DFT results

Li₄AgI₅ [R3m] was studied in PET-OMat-S (machine-learned potential), where its volume equals 34.0 Å³ per atom.

MgBeGe₂P₄ [I4̄] was studied in PBEsol, where its bulk modulus equals 78 GPa.

GaAl₃As₃Sb [P3m1] (-2.4% biaxial strain in the (0001) plane) was studied in r²SCAN (remark: without LO-TO splitting), where its highest zone-center phonon frequency equals 391 cm⁻¹.

Within AM05, W₃Rh [Pm3̄m] (on the lattice of W3Ag) is found to have a density of states within about 0.2 eV of the Fermi level of 0.994 states/eV per atom and a mean Fermi velocity of 5.774 10⁵ m/s.